Relaxed structures from a DFT study of Cu(CF3C(O)CC(CF3)O)(hfac) adsorbed on Al/Cu-terminated θ-CuAl2(101)

They can include metastable forms and reference structures, such as a clean host or a free molecule. Learned potentials proposed many of the starting structures, and made any amorphous part.

A slab (Al64C10Cu33F12HO4, net moment 0.7 μB), relaxed in rev-vdW-DF2 with the first 40 atoms held:
124
Lattice="14.366 0 0 -5.9777 13.0633 0 0 0 25" pbc="T T F"
Al 4.841 0.175 6
Al 9.481 1.808 6
Al -0.245 3.441 6
Al 4.395 5.074 6
Al 9.035 6.707 6
Al -0.691 8.339 6
Al 3.949 9.972 6
Al 8.589 11.605 6
Cu 0.677 1.055 6.348
Cu 5.317 2.688 6.348
Cu 9.958 4.321 6.348
Cu 0.232 5.954 6.348
Cu 4.872 7.587 6.348
Cu 9.512 9.22 6.348
Cu -0.214 10.852 6.348
Cu 4.426 12.485 6.348
Al 12.49 0.901 6.696
Al 2.764 2.534 6.696
Al 7.404 4.167 6.696
Al -2.322 5.8 6.696
Al 2.318 7.433 6.696
Al 6.958 9.066 6.696
Al -2.768 10.699 6.696
Al 1.872 12.332 6.696
Al 7.045 1.556 7.896
Al 11.685 3.189 7.896
Al 1.959 4.822 7.896
Al 6.599 6.455 7.896
Al -3.127 8.088 7.896
Al 1.513 9.721 7.896
Al 6.153 11.353 7.896
Al -3.573 12.986 7.896
Cu 4.492 1.402 8.244
Cu 9.132 3.035 8.244
Cu -0.594 4.668 8.244
Cu 4.046 6.301 8.244
Cu 8.686 7.934 8.244
Cu -1.04 9.567 8.244
Cu 3.6 11.2 8.244
Cu 8.24 12.833 8.244
Al 10.003 0.648 8.582
Al 0.307 2.294 8.593
Al 4.926 3.906 8.595
Al 9.576 5.543 8.597
Al -0.129 7.197 8.575
Al 4.481 8.809 8.582
Al 9.122 10.456 8.592
Al -0.581 12.082 8.578
Al 12.479 0.826 9.667
Al 7.344 4.117 9.735
Al -2.345 5.818 9.693
Al 6.949 8.987 9.726
Al -2.79 10.668 9.737
Al 1.849 12.27 9.738
Al 2.74 2.486 9.767
Al 2.292 7.369 9.766
Cu 3.645 0.107 10.136
Cu 7.828 6.622 10.146
Cu -1.92 8.287 10.126
Cu 2.719 9.872 10.148
Cu 8.281 1.771 10.208
Cu -1.437 3.435 10.194
Cu 3.186 4.988 10.157
Cu 7.416 11.521 10.296
Al 10.391 3.242 10.433
Al 5.743 1.569 10.542
Al 0.646 4.833 10.529
Al 5.299 6.345 10.512
Al 0.17 9.691 10.522
Al 4.837 11.241 10.482
Al 9.817 8.232 10.596
Al -4.88 12.915 10.558
Al 9.981 0.479 11.485
Al 0.291 2.226 11.623
Al -0.63 12.03 11.649
Al 4.939 3.818 11.725
Al 9.525 5.564 11.664
Al -0.27 7.117 11.715
Al 4.351 8.628 11.662
Cu 12.133 1.926 11.827
Cu 6.416 9.999 11.929
Cu 7.447 0.327 11.984
Cu 7.037 5.16 12.041
Cu -2.793 6.956 11.972
Cu 1.845 8.503 12.042
Al 9.071 10.464 12.023
Cu -3.119 11.807 12.025
Cu 2.377 3.629 12.05
Al 12.149 4.626 12.317
Al -2.644 9.442 12.334
Al 2.822 1.241 12.366
Al 8.271 3.043 12.439
Al 2.337 6.134 12.371
Al 6.916 7.648 12.373
Al 1.891 11.008 12.361
Al 6.729 12.697 12.466
Cu 10.817 1.062 13.622
O 8.687 10.428 13.804
O 9.285 2.592 13.938
O 11.863 3.963 13.946
C 7.393 12.355 14.363
C 8.085 11.201 14.661
O 11.901 0.963 15.239
C 9.267 3.115 15.176
C 11.472 4.278 15.158
C 12.978 0.298 15.277
F 6.906 2.975 15.271
F -0.673 4.994 15.596
F -2.231 6.52 15.552
C 10.275 3.873 15.749
F 0 2.137 15.764
C -1.968 5.223 15.905
F 7.452 9.316 15.939
C 8.05 2.703 15.97
C 8.057 10.528 16.044
F 8.047 1.359 16.192
C -0.358 0.919 16.257
F 0.773 0.194 16.385
F 9.305 10.321 16.514
H 10.118 4.181 16.781
F 7.371 11.239 16.963
F 7.96 3.319 17.162
F -2.108 5.138 17.244
F 13.483 1.107 17.48

A slab (Al64C10Cu33F12HO4, net moment 0.4 μB), relaxed in rev-vdW-DF2 with the first 40 atoms held:
124
Lattice="14.366 0 0 -5.9777 13.0633 0 0 0 25" pbc="T T F"
Al 4.841 0.175 6
Al 9.481 1.808 6
Al -0.245 3.441 6
Al 4.395 5.074 6
Al 9.035 6.707 6
Al -0.691 8.339 6
Al 3.949 9.972 6
Al 8.589 11.605 6
Cu 0.677 1.055 6.348
Cu 5.317 2.688 6.348
Cu 9.958 4.321 6.348
Cu 0.232 5.954 6.348
Cu 4.872 7.587 6.348
Cu 9.512 9.22 6.348
Cu -0.214 10.852 6.348
Cu 4.426 12.485 6.348
Al 12.49 0.901 6.696
Al 2.764 2.534 6.696
Al 7.404 4.167 6.696
Al -2.322 5.8 6.696
Al 2.318 7.433 6.696
Al 6.958 9.066 6.696
Al -2.768 10.699 6.696
Al 1.872 12.332 6.696
Al 7.045 1.556 7.896
Al 11.685 3.189 7.896
Al 1.959 4.822 7.896
Al 6.599 6.455 7.896
Al -3.127 8.088 7.896
Al 1.513 9.721 7.896
Al 6.153 11.353 7.896
Al -3.573 12.986 7.896
Cu 4.492 1.402 8.244
Cu 9.132 3.035 8.244
Cu -0.594 4.668 8.244
Cu 4.046 6.301 8.244
Cu 8.686 7.934 8.244
Cu -1.04 9.567 8.244
Cu 3.6 11.2 8.244
Cu 8.24 12.833 8.244
Al 10.051 0.647 8.575
Al 0.268 2.265 8.59
Al 4.958 3.932 8.557
Al 9.574 5.557 8.575
Al 4.511 8.822 8.584
Al 9.133 10.441 8.587
Al -0.611 12.094 8.582
Al -0.086 7.167 8.657
Al 2.725 2.504 9.66
Al 6.946 9.015 9.747
Al -2.785 10.625 9.714
Al 1.839 12.297 9.729
Al 12.456 0.838 9.784
Al 7.403 4.105 9.789
Al -2.363 5.735 9.764
Al 2.373 7.436 9.836
Cu 8.299 1.72 10.133
Cu 3.151 5.047 10.13
Cu -1.893 8.241 10.146
Cu 7.381 11.53 10.148
Cu 3.632 0.139 10.212
Cu -1.481 3.352 10.15
Cu 7.8 6.611 10.152
Cu 2.781 9.909 10.213
Al 5.761 1.562 10.47
Al 10.346 3.155 10.53
Al 0.584 4.766 10.505
Al 9.908 8.023 10.504
Al 0.167 9.729 10.496
Al -4.896 12.951 10.539
Al 5.229 6.557 10.562
Al 4.828 11.323 10.561
Al 4.888 3.939 11.412
Al 9.082 10.35 11.632
Al -0.632 12.05 11.627
Al 9.949 0.589 11.683
Al 0.221 2.177 11.652
Al 9.492 5.472 11.681
Al -0.256 7.104 11.698
Cu 2.274 3.569 11.895
Al 4.471 8.826 11.868
Cu -3.171 11.686 11.942
Cu 7.419 0.435 12.011
Cu -2.767 6.855 12.037
Cu 1.743 8.564 12.032
Cu 6.593 10.154 12.033
Cu 12.061 1.981 12.056
Cu 6.993 5.184 12.052
Al 2.239 6.059 12.315
Al 7.051 7.756 12.327
Al 1.855 11.126 12.305
Al 2.959 1.297 12.355
Al 12.044 4.481 12.364
Al -2.76 9.333 12.354
Al 6.51 12.656 12.376
Al 6.895 2.772 12.835
O 3.519 8.603 13.445
Cu 4.011 3.368 13.553
O 3.463 0.712 13.962
C 2.967 6.407 14.197
O 5.793 2.399 14.3
C 3.538 7.624 14.363
C 3.656 0.543 15.245
O 3.263 4.231 15.152
C 2.814 5.398 15.202
F 5.569 8.437 15.294
F -3.479 11.54 15.417
C 5.762 1.841 15.5
C 4.306 8.05 15.612
F 1.344 0.31 15.682
F 8.104 2.017 15.739
C -3.42 12.807 15.918
C 4.749 1.013 15.969
F 0.603 5.077 15.951
F 3.703 9.102 16.209
C 1.786 5.632 16.34
C 6.92 2.243 16.385
F 4.408 7.054 16.521
F 1.56 6.938 16.584
F 6.885 3.571 16.668
H 4.802 0.721 17.016
F -3.256 12.71 17.252
F 6.952 1.569 17.549
F 2.168 5.042 17.482

A slab (Al64C10Cu33F12HO4), relaxed in rev-vdW-DF2 with the first 40 atoms held:
124
Lattice="14.366 0 0 -5.9777 13.0633 0 0 0 25" pbc="T T F"
Al 4.841 0.175 6
Al 9.481 1.808 6
Al -0.245 3.441 6
Al 4.395 5.074 6
Al 9.035 6.707 6
Al -0.691 8.339 6
Al 3.949 9.972 6
Al 8.589 11.605 6
Cu 0.677 1.055 6.348
Cu 5.317 2.688 6.348
Cu 9.958 4.321 6.348
Cu 0.232 5.954 6.348
Cu 4.872 7.587 6.348
Cu 9.512 9.22 6.348
Cu -0.214 10.852 6.348
Cu 4.426 12.485 6.348
Al 12.49 0.901 6.696
Al 2.764 2.534 6.696
Al 7.404 4.167 6.696
Al -2.322 5.8 6.696
Al 2.318 7.433 6.696
Al 6.958 9.066 6.696
Al -2.768 10.699 6.696
Al 1.872 12.332 6.696
Al 7.045 1.556 7.896
Al 11.685 3.189 7.896
Al 1.959 4.822 7.896
Al 6.599 6.455 7.896
Al -3.127 8.088 7.896
Al 1.513 9.721 7.896
Al 6.153 11.353 7.896
Al -3.573 12.986 7.896
Cu 4.492 1.402 8.244
Cu 9.132 3.035 8.244
Cu -0.594 4.668 8.244
Cu 4.046 6.301 8.244
Cu 8.686 7.934 8.244
Cu -1.04 9.567 8.244
Cu 3.6 11.2 8.244
Cu 8.24 12.833 8.244
Al 10.061 0.641 8.604
Al 0.319 2.292 8.582
Al 4.948 3.91 8.619
Al 9.568 5.54 8.591
Al -0.159 7.178 8.584
Al 4.468 8.822 8.591
Al 9.112 10.452 8.591
Al -0.584 12.065 8.615
Al 12.49 0.903 9.724
Al 2.302 7.366 9.718
Al 6.925 8.989 9.7
Al 1.874 12.303 9.716
Al 2.742 2.491 9.76
Al 7.389 4.116 9.781
Al -2.355 5.76 9.753
Al -2.814 10.642 9.759
Cu 3.614 0.096 10.137
Cu 8.267 1.747 10.086
Cu -1.454 3.39 10.128
Cu 7.786 6.614 10.147
Cu -1.935 8.258 10.146
Cu 3.189 4.998 10.154
Cu 2.756 9.88 10.247
Cu 7.35 11.578 10.219
Al 5.697 1.594 10.486
Al 10.346 3.197 10.488
Al 0.643 4.775 10.499
Al 9.877 8.055 10.514
Al 0.135 9.7 10.517
Al -4.916 12.982 10.528
Al 5.195 6.516 10.617
Al 4.774 11.324 10.602
Al 9.087 10.388 11.621
Al -0.68 12.028 11.65
Al 9.912 0.681 11.698
Al 0.202 2.223 11.697
Al 4.885 3.863 11.7
Al 9.479 5.488 11.696
Al -0.317 7.034 11.667
Cu 7.32 0.38 11.892
Cu 1.728 8.403 11.913
Cu 6.557 10.062 11.92
Cu 12.047 2.051 11.981
Cu 2.337 3.6 12.039
Cu -2.808 6.885 12.04
Al 4.345 8.784 12.025
Cu -3.192 11.782 12.03
Cu 6.981 5.2 12.05
Al 2.783 1.226 12.345
Al 1.976 11.123 12.282
Al 7.646 2.831 12.41
Al 12.07 4.519 12.359
Al 2.291 6.082 12.366
Al 7.011 7.721 12.353
Al -2.787 9.388 12.364
Al 6.485 12.759 12.364
Cu 8.561 0.868 13.847
O 4.09 9.087 13.793
O 6.989 12.284 14.023
C 2.383 10.728 14.213
C 3.391 9.877 14.571
O 10.368 0.406 14.66
C 1.581 11.502 15.122
O 1.488 12.745 15.143
F -4.86 12.85 15.197
F -0.657 10.768 15.304
C 7.149 12.628 15.259
F 8.694 10.853 15.564
C 10.968 0.697 15.721
C 8.505 12.166 15.813
C 3.956 9.824 15.996
F 5.278 10.137 15.987
C 0.523 10.765 15.992
C 12.276 0.28 16.075
F 9.223 2.262 16.196
F 0.845 9.478 16.233
F 3.834 8.59 16.527
C 10.196 1.525 16.779
F 3.349 10.7 16.837
H 12.626 0.516 17.077
F 8.627 12.364 17.139
F 0.322 11.381 17.165
F 11.009 2.369 17.449
F 9.614 0.7 17.677

A slab (Al64C10Cu33F12HO4), relaxed in rev-vdW-DF2 with the first 40 atoms held:
124
Lattice="14.366 0 0 -5.9777 13.0633 0 0 0 25" pbc="T T F"
Al 4.841 0.175 6
Al 9.481 1.808 6
Al -0.245 3.441 6
Al 4.395 5.074 6
Al 9.035 6.707 6
Al -0.691 8.339 6
Al 3.949 9.972 6
Al 8.589 11.605 6
Cu 0.677 1.055 6.348
Cu 5.317 2.688 6.348
Cu 9.958 4.321 6.348
Cu 0.232 5.954 6.348
Cu 4.872 7.587 6.348
Cu 9.512 9.22 6.348
Cu -0.214 10.852 6.348
Cu 4.426 12.485 6.348
Al 12.49 0.901 6.696
Al 2.764 2.534 6.696
Al 7.404 4.167 6.696
Al -2.322 5.8 6.696
Al 2.318 7.433 6.696
Al 6.958 9.066 6.696
Al -2.768 10.699 6.696
Al 1.872 12.332 6.696
Al 7.045 1.556 7.896
Al 11.685 3.189 7.896
Al 1.959 4.822 7.896
Al 6.599 6.455 7.896
Al -3.127 8.088 7.896
Al 1.513 9.721 7.896
Al 6.153 11.353 7.896
Al -3.573 12.986 7.896
Cu 4.492 1.402 8.244
Cu 9.132 3.035 8.244
Cu -0.594 4.668 8.244
Cu 4.046 6.301 8.244
Cu 8.686 7.934 8.244
Cu -1.04 9.567 8.244
Cu 3.6 11.2 8.244
Cu 8.24 12.833 8.244
Al 0.286 2.304 8.501
Al 10.032 0.655 8.588
Al 4.947 3.933 8.59
Al 9.58 5.536 8.61
Al -0.137 7.184 8.59
Al 4.503 8.812 8.581
Al 9.134 10.428 8.588
Al -0.564 12.068 8.571
Al 2.759 2.482 9.676
Al -2.344 5.773 9.743
Al 2.306 7.417 9.735
Al -2.781 10.645 9.747
Al 12.452 0.873 9.763
Al 7.387 4.109 9.772
Al 6.915 8.996 9.77
Al 1.859 12.285 9.757
Cu 3.662 0.054 10.109
Cu -1.921 8.291 10.113
Cu 7.364 11.494 10.126
Cu 8.296 1.719 10.204
Cu -1.459 3.409 10.195
Cu 3.157 5.043 10.226
Cu 7.817 6.62 10.156
Cu 2.748 9.897 10.15
Al 5.693 1.539 10.493
Al 0.604 4.848 10.529
Al 5.27 6.444 10.517
Al 9.871 8.11 10.494
Al 0.212 9.689 10.479
Al -4.811 12.712 10.474
Al 10.36 3.116 10.601
Al 4.766 11.385 10.59
Al 0.424 1.992 11.189
Al -0.264 7.182 11.619
Al 4.871 3.858 11.654
Al 9.512 5.492 11.67
Al 4.41 8.745 11.678
Al -0.691 11.97 11.668
Al 9.03 10.351 11.771
Al 9.861 0.555 11.88
Cu 2.374 3.495 11.936
Cu 7.304 0.326 11.997
Cu 6.977 5.245 12.043
Cu -2.814 6.953 11.956
Cu 1.891 8.505 12.024
Cu 6.515 10.14 12.03
Cu 12.223 2.077 12.058
Cu -3.163 11.729 12.055
Al 6.635 12.646 12.226
Al 2.92 1.163 12.314
Al 7.36 2.846 12.359
Al 6.95 7.753 12.365
Al -2.741 9.377 12.361
Al 1.861 11.015 12.362
Al 12.025 4.649 12.459
Al 2.157 6.116 12.46
Cu 0.005 3.577 12.832
O 10.034 0.647 13.726
C 12.403 0.96 13.828
O -1.27 4.901 13.948
O 1.512 5.368 13.985
C 11.122 0.917 14.38
O 0.016 2.196 14.422
C 13.605 1.238 14.598
F -5.221 12.527 14.962
C -1.145 5.154 15.234
C 1.315 5.44 15.279
F 10.934 4.568 15.421
C 14.138 0.169 15.591
F 3.337 6.615 15.63
C 10.811 1.226 15.853
C 0.067 5.358 15.888
F -2.878 6.617 15.928
F 9.763 2.065 15.955
F 3.354 4.462 15.98
C 11.915 5.323 15.982
F 7.214 12.349 15.97
C 2.585 5.577 16.093
F 10.495 0.09 16.512
F 11.865 1.799 16.489
F 0.3 0.731 16.687
H 0.031 5.472 16.97
F 12.015 4.987 17.284
F 2.35 5.788 17.403
